DFT results

Formula & Space group & System & Method & Electronic density of states near the Fermi level (within about 0.2 eV) [states/eV per atom] & Near-E_F spin polarization [%] & Largest on-site spin moment [Bohr magnetons] \\
\hline
FeGeMn & P63/mmc, No. 194 & ε_biax = -0.5% in the (0001) plane & LAK & 0.973 & -67.49 & 3.311 \\